Computed values

molybdenum(IV) telluride, ultrathin sheet | HSE06 | electron affinity χ 3.7 eV